Calculated properties

1. TiO2:Hf (rutile, 2 Hf_Ti in 8 f.u.), one quasi-random cell, stress-free, space group P1, the ideal rutile cell's axes a ≤ b, single domain at 0 K and fixed strain: r2SCAN+rVV10 with PBEsol's Born charges and ε∞ (remark: this method missed its lab check; the cell is polar, so this may be a frozen ferroelectric's response; undoped rutile TiO2 comes out much too soft) effective dielectric constant along the c axis over a ±1 MV/cm field range 95.2, induced polarization at 1 MV/cm in the stiffer direction along the c axis 8.15 μC/cm2, Wst at 1 MV/cm (along c, stiffer sense) 4.05 J/cm³, change in c-axis polarization on applying 1 MV/cm along c with the softer polarity 8.54 μC/cm2, stored energy density at 1 MV/cm along c (softer field polarity) 4.31 J/cm³
2. Σ9 (221)[1-10] symmetric tilt grain boundary in fluorite NiSi2: r2SCAN + Landauer transport (remark: this method missed its lab check on pure metals' clean boundaries) ASR (area-specific resistance) 2.45 fΩ m², ⟨R⟩, average electron reflection probability 58.0 %, areal Landauer conductance 0.2366 ×10¹⁵ S/m²
3. SiO2/Ge(001) stack, O atom (bonded to 2 Si at 1.60 to 1.61 Å with an angle of 123°; 5.7 Å into the amorphous SiO2 from the interface) in a stack: HSE06 ΔSCF (remark: atoms' shifts narrowly missed their lab check; one small model of the interface) O 1s binding energy shift relative to the average inside the amorphous SiO2 -0.04 eV
4. gaseous IrCp(SMe2)⁺, doublet, cation of: (cyclopentadienyl)(dimethyl sulfide)iridium: ωB97X-D3(BJ) zero-point energy EZP 4.450 eV
5. the gas-phase dissociative ionization e⁻ + GeFCl → GeF + Cl⁺ + 2 e⁻: ωB97M-V//ωB97X-D3(BJ) (remark: not checked against measurements) Eth (thermochemical, 0 K) 17.21 eV
6. a free-standing (0001) film of 7 cation layers cut from wurtzite (P63mc) ZnO, bare: r2SCAN+rVV10 (remark: not checked against measurements) average Bader charge on the cations of cation plane 7, counting from the surface with positive polarization charge 1.34 e
7. Pca2₁ Hf0.5Zr0.5O2 with an uncompensated oxygen-vacancy concentration of 1.56% of the O sublattice, zero pressure, one Hf16Zr16O63 SQS: r2SCAN+rVV10 (remark: not checked against measurements) calculated Eg (counting any defect levels) 1.78 eV
8. non-crystalline silicon oxycarbide containing 9 atom % C but no H (simulation cell Si42C10O64), one Xe atom, at rest in the lowest-energy site of one cell, centered 3.56 Å from the nearest atom of the pristine glass, shortest contact Xe–O 3.57 Å: r2SCAN+rVV10 (remark: the glass is a bond-switching model) highest harmonic eigenfrequency of the guest with the glass immobilised 40 cm^-1, harmonic wavenumber ν̃ of the 2nd highest guest mode in a rigid glass matrix 30 cm^-1, 3rd highest harmonic frequency from the guest-only partial Hessian 20 cm^-1